r²SCAN+D3(BJ) run on HfTeSe4 (space group P2/m), 2D sheet, 3L finished: ionization energy = 5.7 eV
r²SCAN run on Zn2Ni3La, slab model of the (110) surface, thickness ≈ 12 Å, indices referred to the ordered cell, Co substituted for the outermost Ni finished: magnetic moment = 0.2 μB/atom
r²SCAN run on Pd2YbSi, slab model of the (010) surface, thickness ≈ 10 Å, Ag substituted for the outermost Pd (remark: doubtful: the average over energy may be far from the value at the Fermi level itself, and can even change the other way) finished: DOS near EF (about ±0.2 eV) = 3.094 states/eV per atom
rMS-RPBEl run on Bi6Sn3Ce2La (space group C2/m) finished: DOS near EF (about ±0.4 eV) = 1.296 states/eV per atom